Simulation summary

We ran harmonic transition-state theory on rev-vdW-DF2 on the reaction Si2H6* + Br* → SiH3SiH2* + HBr* on Si-terminated C54-TiSi2(111) precovered with 8.8 Br per nm² (1.36 nm² cell) (remark: this method missed its lab check on clean surfaces' barriers; the surface itself rearranges; an adsorbed state may be short-lived; the layer rearranges into a higher form than its reference, and a lower one may exist; the layer has a lower arrangement that the search missed; the barrier may be too high, as the path starts above the reactants' lowest state; the layer rearranges into a lower form than its reference; the search may have missed a lower arrangement of the layer; may include a further rebuilding of the surface; the layer is metastable) and found that its log10 of the site-normalized backward rate constant in s⁻¹ at unit coverages, 300 °C is 5.5.
We ran harmonic transition-state theory on r2SCAN+rVV10//rev-vdW-DF2 on the reaction MoCp(CO)* → Mo(Cp)* + CO* on Mo(110) (remark: the same calculation in rev-vdW-DF2 missed its lab check on barriers) and found that its log10 of the site-normalized backward rate constant in s⁻¹ at unit coverages, 300 °C is 7.9.
We ran harmonic transition-state theory on RPBE//rev-vdW-DF2 on the reaction SiHF3* → SiF3* + H* on Ru/Si-terminated CsCl-type RuSi(110) (remark: the path may rise further; it probably has a faster way to split; only an estimate, as no saddle converged) and found that its log10 of the site-normalized backward rate constant in s⁻¹ at unit coverages, 300 °C is 7.2 and its base-10 logarithm of the reactive sticking coefficient at 300 °C is -3.8.
We ran harmonic transition-state theory on RPBE//rev-vdW-DF2 on the IrCl3 + H → IrCl2 + HCl reaction with all species adsorbed on Ir(111) (remark: a bond is so stretched that an adsorbate may be little more than its pieces; only an estimate, as no saddle converged) and found that its log10 of the site-normalized backward rate constant in s⁻¹ at unit coverages, 300 °C is 10.2.
When bond scission in SiCl3N(C(CH3)(NCH(CH3)2))(CH(CH3)2)* giving iPr-amd* + SiCl3* on NiSi(111) with mixed Ni/Si termination (iPr-amd: N,N'-diisopropylacetamidinate) is calculated with harmonic transition-state theory on RPBE//rev-vdW-DF2 (remark: only an estimate, as no saddle converged), the log10 of the site-normalized backward rate constant in s⁻¹ at unit coverages, 300 °C is -15.5 and the base-10 logarithm of the reactive sticking coefficient at 300 °C is -30.1.
When the surface reaction BH(ads) → B(ads) + H(ads) on Rh(211) is calculated with harmonic transition-state theory on r2SCAN+rVV10//rev-vdW-DF2 (remark: the same calculation in rev-vdW-DF2 missed its lab check on barriers; no saddle was found on the path; the slab's lower magnetic state isn't used), the log10 of the site-normalized backward rate constant in s⁻¹ at unit coverages, 300 °C is 10.2.
When the reaction between surface-bound MoH2 and one hydrogen adatom that leaves MoH and H2 adsorbed on the Si-terminated (10-11) face of hexagonal MoSi2 is calculated with harmonic transition-state theory on r2SCAN+rVV10//rev-vdW-DF2 (remark: the same calculation in rev-vdW-DF2 missed its lab check on barriers; the saddle is only one stage's, and another may be higher; DFT didn't follow the whole path), the log10 of the site-normalized backward rate constant in s⁻¹ at unit coverages, 300 °C is 10.7.
When the reaction RuH(PF3)4* → Ru(PF3)4* + H* on Ru(0001) is calculated with harmonic transition-state theory on optB88-vdW//rev-vdW-DF2 (remark: the same calculation in rev-vdW-DF2 missed its lab check on barriers; the barrier may be too low, as DFT didn't follow the whole path), the log10 of the site-normalized backward rate constant in s⁻¹ at unit coverages, 300 °C is 5.3.
We ran harmonic transition-state theory on RPBE//rev-vdW-DF2 on the reaction AlH3Cl* + ScCl2* → AlH2Cl* + ScHCl2* on the Al/Sc-terminated Al3Sc(111) surface (remark: the barrier may be too low, as DFT didn't follow the whole path) and found that its log10 of the site-normalized backward rate constant in s⁻¹ at unit coverages, 300 °C is 10.4.
When the reaction Si2H6* + Cl* → SiH3SiH2* + HCl* on Si-terminated TiSi(210) (axes b < c < a) is calculated with harmonic transition-state theory on RPBE//rev-vdW-DF2 (remark: the barrier may be too low, as DFT didn't follow the whole path; the barrier may be far too high, as the path may not begin at the reactant's lowest pose), the log10 of the site-normalized backward rate constant in s⁻¹ at unit coverages, 300 °C is 3.9.
When loss of one H atom from adsorbed CH2OH to the surface, forming CHOH* and H*, on Si-terminated TaSi2(10-12) is calculated with harmonic transition-state theory on rev-vdW-DF2 (remark: this method missed its lab check on barriers; the surface itself rearranges), the log10 of the site-normalized backward rate constant in s⁻¹ at unit coverages, 300 °C is 7.3.
When the dissociation of adsorbed SiCl3F into adsorbed SiCl2F and Cl on the Co/Si-terminated CoSi(100) surface is calculated with harmonic transition-state theory on RPBE//rev-vdW-DF2 (remark: DFT didn't follow the whole path), the log10 of the site-normalized backward rate constant in s⁻¹ at unit coverages, 300 °C is -1.0 and the base-10 logarithm of the reactive sticking coefficient at 300 °C is -11.9.
When SiH3SiH2SiH2* → SiH3SiH2* + SiH2* on Si-terminated RhSi(011) (MnP type, lattice parameters b < a < c) is calculated with harmonic transition-state theory on rev-vdW-DF2 (remark: this method missed its lab check on barriers; an adsorbate has partly split; the saddle has no imaginary mode on a rigid slab), the log10 of the site-normalized backward rate constant in s⁻¹ at unit coverages, 300 °C is 2.8.
We ran harmonic transition-state theory on RPBE//rev-vdW-DF2 on the reaction AlH2F* → AlH2* + F* on Al-terminated γ-TiAl(110) and found that its log10 of the site-normalized backward rate constant in s⁻¹ at unit coverages, 300 °C is 12.4 and its base-10 logarithm of the reactive sticking coefficient at 300 °C is 0.0.
We ran harmonic transition-state theory on rev-vdW-DF2 on the dissociation of adsorbed AlFI2 into adsorbed AlI2 and F on the Al/Co-terminated CoAl(110) surface (remark: this method missed its lab check on barriers; a bond is so stretched that an adsorbate may be little more than its pieces; the barrier may be too low, as DFT didn't follow the whole path) and found that its log10 of the site-normalized backward rate constant in s⁻¹ at unit coverages, 300 °C is 7.0.
We ran harmonic transition-state theory on r2SCAN+rVV10//rev-vdW-DF2 on NbF* + H* → Nb* + HF* on the silicon-terminated (10-12) surface of NbSi2 (remark: the same calculation in rev-vdW-DF2 missed its lab check on barriers; the surface itself rearranges; only an estimate, as no saddle converged) and found that its log10 of the site-normalized backward rate constant in s⁻¹ at unit coverages, 300 °C is 12.7.